DFT results

| compound | space group | case | method | remark | result |
|---|---|---|---|---|---|
| TiSc₄O₈ | C2/m | under biaxial strain of -0.75% in the (010) plane | r2SCAN | - | maximum distance from O to its first-shell neighbors 2.378 Å; ε⊥ (normal to the (010) plane) 0.374 % |
| GaBiO₃ | Cm | under an applied pressure of 6 GPa | r2SCAN | - | maximum distance from O to its first-shell neighbors 1.946 Å; relative volume change -5.952 % |
| alpha-zinc pyrovanadate | C2/c | under biaxial strain of +1% in the (001) plane | r2SCAN | - | maximum distance from O to its first-shell neighbors 1.773 Å; ε⊥ (normal to the (001) plane) -0.836 % |
| calcium tungstate | P2/c | under biaxial strain of -0.8% in the (100) plane | r2SCAN | - | maximum distance from O to its first-shell neighbors 2.385 Å; ε⊥ (normal to the (100) plane) 0.575 % |
| dehydroxylated pyrophyllite (Al2Si4O11) | P-1 | +1.5% biaxial strain in the (001) plane | r²SCAN+D3(BJ) | - | maximum distance from O to its first-shell neighbors 1.956 Å; ε⊥ (normal to the (001) plane) -0.209 % |
| magnesium orthovanadate | Cmce | - | r2SCAN | - | maximum distance from O to its first-shell neighbors 1.793 Å |
| zinc silicate-III | - | under biaxial strain of -1% in the (010) plane | r2SCAN | - | maximum distance from O to its first-shell neighbors 1.632 Å; ε⊥ (normal to the (010) plane) 0.929 % |
| magnesium orthogermanate | Imma | - | r2SCAN | - | maximum distance from O to its first-shell neighbors 2.042 Å |
| LuMoO4Br | P-1 | -1.6% uniaxial strain along [001] | HSE06 | - | maximum distance from O to its first-shell neighbors 1.805 Å; average lateral strain 0.371 % |
| CdSbO2F | P21/m | +1% biaxial strain in the (100) plane | r²SCAN+D3(BJ) | - | maximum distance from O to its first-shell neighbors 2.151 Å; ε⊥ (normal to the (100) plane) -1.424 % |
| Lu2InSn3O6 | C2/m | -1% biaxial strain in the (010) plane | r2SCAN | - | maximum distance from O to its first-shell neighbors 2.273 Å; ε⊥ (normal to the (010) plane) 0.854 % |
| silver tantalate | C2/m | under biaxial strain of -0.8% in the (010) plane | r2SCAN | - | maximum distance from O to its first-shell neighbors 2.258 Å; ε⊥ (normal to the (010) plane) 0.821 % |
| perovskite lanthanum indate | - | ε_[100] = -1.5%, uniaxial | r2SCAN | - | maximum distance from O to its first-shell neighbors 2.496 Å; average lateral strain 0.539 % |
| alpha-strontium metasilicate | C2/c | under biaxial strain of -0.8% in the (100) plane | HSE06 | - | maximum distance from O to its first-shell neighbors 1.670 Å; ε⊥ (normal to the (100) plane) 0.630 % |
| β-gallium(III) oxide | - | under biaxial strain of -2.4% in the (100) plane | r2SCAN | - | maximum distance from O to its first-shell neighbors 2.046 Å; ε⊥ (normal to the (100) plane) 2.921 % |
| cesium peroxide | Cmce | ε_[010] = +0.75%, uniaxial | r2SCAN | - | maximum distance from O to its first-shell neighbors 1.494 Å; average lateral strain -0.200 % |
| BiPbO₂F | P2₁/m | ε_[001] = +0.75%, uniaxial | r2SCAN | - | maximum distance from O to its first-shell neighbors 2.455 Å |
| MgZnO2 | Cmmm | +1.5% biaxial strain in the (001) plane | r2SCAN | - | maximum distance from O to its first-shell neighbors 2.017 Å; ε⊥ (normal to the (001) plane) -1.422 % |
| tungsten(VI) oxide | P2₁/c | shear strain of +1.2% between the [001] and [010] directions | r2SCAN | - | maximum distance from O to its first-shell neighbors 2.005 Å |
| post-perovskite magnesium metagermanate | Cmcm | under biaxial strain of -1% in the (100) plane | r2SCAN | - | maximum distance from O to its first-shell neighbors 2.025 Å; ε⊥ (normal to the (100) plane) 0.246 % |
| monoclinic HfO2 | P21/c | +3.38% shear strain between [001] and [010] | r2SCAN | doubtful: two programs disagree under PBEsol | maximum distance from O to its first-shell neighbors 2.290 Å |
| TiHfPb₂O₆ | Imm2 | - | PBEsol | - | maximum distance from O to its first-shell neighbors 2.106 Å |
| wolframite-type nickel molybdate | - | ε_[100] = -1.2%, uniaxial | HSE06 | not the ground state | maximum distance from O to its first-shell neighbors 2.154 Å; average lateral strain 0.370 % |
| K2Cd2OSe2 | C2/m | -1.5% biaxial strain in the (010) plane | HSE06 | - | maximum distance from O to its first-shell neighbors 2.101 Å; ε⊥ (normal to the (010) plane) 0.774 % |